Calculations on a Zn atom (neighbours O at 1.86, 1.92 and 2.14 Å; H at 1.70 Å; nearest metal In at 2.97 Å; 1.7 Å from the defect) at an O vacancy holding one H (charge +1; as H on metal; the missing O was bonded to 1 In and 3 Zn; nearest metals Zn at 1.8 Å, Zn at 2.0 Å, In at 2.2 Å, Zn at 2.6 Å and Ga at 3.3 Å) in amorphous InGaZnO4 with HSE06 ΔSCF on r²SCAN geometries (remark: not checked against measurements; a learned potential made the glass; without the cell's charged background, about 0.2 eV higher per unit of positive charge) yield a core-electron binding energy shift ΔCEBE of Zn 2p from the Zn mean in the defect-free film of 0.32 eV.